Calculations on an In atom (bonded to 7 O at 2.14 to 2.43 Å) in amorphous InGaZnO4 (cooled at 3 K/ps) (defect-free, quenched sample 2) with r2SCAN with semicore states (remark: such values missed their lab check, which had only other elements; a learned potential made the glass; the sign means little, as η is near 1) yield an indium-115 quadrupolar coupling C_Q of -159 MHz.